[r2SCAN+rVV10] Si(111):H (one H per top-layer Si), reaction Si-H* + AlMe3 → Si-AlMe2* + CH4 (ligand exchange on a hydrogen-ended surface), slab area 1.15 nm² per cell: ZPE correction to the activation energy relative to the adsorbed state = 0.01 eV, zero-point energy correction to the transition-state energy relative to the separated reactants = 0.04 eV, zero-point vibrational energy (ZPVE) correction to the adsorption energy prior to reaction = 0.02 eV, ZPE contribution to ΔE_rxn (separated products relative to separated reactants) = 0.09 eV